First-principles data

TiCoAl$_2$ [Fm$\bar{3}$m, #225] by GGA-PBE -> softest optical mode frequency at q = 0 (negative if unstable) 138.0 cm⁻¹